Simulation summary

crystal  symmetry  method  result
Pu₃CaK₂O₁₂  P1̄  r2SCAN+U  nearest-neighbour bond length d(Pu–O) 1.76 angstrom; nearest-neighbour bond length d(Ca–O) 2.50 angstrom; nearest-neighbour bond length d(K–O) 2.59 angstrom
FeHfSi  Pnma  r2SCAN  nearest-neighbour bond length d(Fe–Si) 2.40 angstrom; nearest-neighbour bond length d(Hf–Si) 2.68 angstrom
CsN₂H₆Te  C2/c  r2SCAN+rVV10  nearest-neighbour bond length d(N–H) 1.02 angstrom; nearest-neighbour bond length d(H–Te) 2.88 angstrom; nearest-neighbour bond length d(Cs–N) 3.27 angstrom
SmYO₄  Cm  r2SCAN  closest O–O contact distance 1.49 angstrom; nearest-neighbour bond length d(Y–O) 2.26 angstrom; nearest-neighbour bond length d(Sm–O) 2.29 angstrom
Ba8RhAu2  C2/m  r2SCAN+rVV10  nearest-neighbour bond length d(Ba–Rh) 2.98 angstrom; nearest-neighbour bond length d(Ba–Au) 3.22 angstrom
RbIn(CO3)2  R-3  r2SCAN  nearest-neighbour bond length d(C–O) 1.29 angstrom; nearest-neighbour bond length d(In–O) 2.16 angstrom; nearest-neighbour bond length d(Rb–O) 2.87 angstrom
GaRuMg₂  P6₃/mmc  r2SCAN  nearest-neighbour bond length d(Ru–Ga) 2.50 angstrom; nearest-neighbour bond length d(Mg–Ru) 2.86 angstrom
Ir₂La₆Te₃Se  C2/m  r2SCAN+rVV10  nearest-neighbour bond length d(La–Ir) 2.79 angstrom; nearest-neighbour bond length d(La–Se) 3.10 angstrom; nearest-neighbour bond length d(La–Te) 3.23 angstrom
BaAgInSn2  I4mm  r2SCAN  nearest-neighbour bond length d(Ag–In) 2.73 angstrom; nearest-neighbour bond length d(Ag–Sn) 2.84 angstrom; nearest-neighbour bond length d(Ba–In) 3.72 angstrom
K₂GeTe₄  P2₁/c  r2SCAN+rVV10  nearest-neighbour bond length d(Ge–Te) 2.51 angstrom; nearest-neighbour bond length d(K–Te) 3.56 angstrom
AlCo₅  C2/m  r2SCAN  closest Co–Co contact distance 2.41 angstrom; nearest-neighbour bond length d(Co–Al) 2.47 angstrom
cesium tetrachlorocuprate(II)  Pnma  r2SCAN+rVV10  nearest-neighbour bond length d(Cu–Cl) 2.22 angstrom; nearest-neighbour bond length d(Cs–Cl) 3.42 angstrom
Cu2V3W(PO4)6  P1  r2SCAN+U  nearest-neighbour bond length d(P–O) 1.49 angstrom; nearest-neighbour bond length d(V–O) 1.87 angstrom; nearest-neighbour bond length d(W–O) 1.87 angstrom; nearest-neighbour bond length d(Cu–O) 1.94 angstrom
C₈H₁₂O₂  P2₁  r2SCAN+rVV10  nearest-neighbour bond length d(H–O) 0.98 angstrom; nearest-neighbour bond length d(C–H) 1.09 angstrom; nearest-neighbour bond length d(C–O) 1.23 angstrom; closest C–C contact distance 1.35 angstrom
SnAlZr₄  I422  r2SCAN  nearest-neighbour bond length d(Al–Sn) 2.77 angstrom; closest Zr–Zr contact distance 2.94 angstrom
RhBi2  Pnnm  r2SCAN+rVV10  nearest-neighbour bond length d(Rh–Bi) 2.72 angstrom